First-principles data

compound; space group; system; experimental value; functional; remark; result
monoclinic MgCd2Zn3O6; C2; neutral zinc-site vacancy (site 1 of 2), 36-atom cell, chemical potentials of the pure elements; -; revPBE+D3(BJ); doubtful: it includes the strain energy of another functional's geometry; E_f 5.81 eV
2H-ZnSe; -; copper replacing zinc, 5.56% Cu-doped, under +2% (0001) epitaxial strain; -; DFT-PBE; doubtful; "total spin moment per cell 0.250 μ_B; largest local spin magnetic moment μ_spin 0.088 μ_B"
trigonal AuCuSn2; P3m1; lithium replacing copper (site 3 of 3), 1/9 substitution; -; DFT-PBEsol; -; ΔE_sub -0.36 eV
ScCu2N2I; P-6m2; (11-20) surface, 8.1 Å film; -; DFT-PBEsol; -; density of states N(E) averaged over approximately EF ± 0.2 eV 0.634 states/eV per atom
tetragonal In4SbAsP2; P-42m; -; -; GFN1-xTB (tight binding); -; highest Γ-point phonon frequency of the simulation cell 321.9 1/cm
(11-20) theta-TaN surface; P-6m2; t_film = 4.4 Å; -; WC; doubtful: it includes the strain energy of another functional's geometry; surface energy per unit area 3.69 J/m^2
cubic CsRbAgSbCl6; F-43m; -; -; DFT (r2SCAN); -; CBM effective mass 0.36 m_0
(11-20) rhombohedral BaSnF6 surface; R-3; t_film = 11.4 Å; -; HSEsol; -; EA 3.80 eV
(010) orthorhombic Ta2O5 surface; Cmmm; t_film = 6.5 Å; Ta2O5 (phase not stated): electron affinity 3.3 eV; HSE06@PBE; -; EA 3.03 eV
C; Fd-3m; (111) surface, 8.2 Å film, hydrogen-capped; bulk C (diamond, Fd-3m): smallest direct gap 7.2 eV (298 K); hybrid DFT (HSE06); -; calculated direct band gap 3.522 eV
orthorhombic HfSn2SiO8; Cmm2; neutral oxygen-site vacancy (site 4 of 4), calculated in a cell of 24 atoms; -; HSE06@PBE; -; "calculated widest band gap in the vicinity of the Fermi level 2.629 eV; calculated electronic gap between occupied and empty levels 2.629 eV"
CuSnO2; P4/nmm; (100) surface, 3.8 Å film; -; DFT-PBEsol; -; density of states N(E) averaged over approximately EF ± 0.2 eV 0.215 states/eV per atom
(11-20) trigonal Hg2SSe surface; P3m1; t_film = 4.3 Å; -; DFT-PBEsol; -; EA 4.08 eV
orthorhombic CuSO4; Cmcm; -; -; DFT-PBEsol; -; magnetic moment 0.17 μB per atom
(11-20) trigonal GaAl2Sb3 surface; P3m1; t_film = 8.8 Å; -; DFT-PBE; -; IP 4.75 eV
hexagonal TiAl5; P-62m; -; -; EAM (force field); -; cell volume per atom 16.9 Å³/atom